Computed values

Crystal & Case & Method & Remark & VBM depth below the mean vacuum level of the two faces [eV] & E$_{ea}$ averaged over the two sides [eV] & Computed bandgap (counting any surface states) [eV] \\
\hline
a free-standing (110) film of 8 cation layers cut from polar orthorhombic (Pca21) HfO2 & polar axis c, with 1 HF taken up on each face per 36 Å² cell & HSE06 on r2SCAN+rVV10 geometries & not checked against measurements; sensitive to the arrangement of H; the k-mesh can miss a band edge & 8.20 & 2.32 & 5.87 \\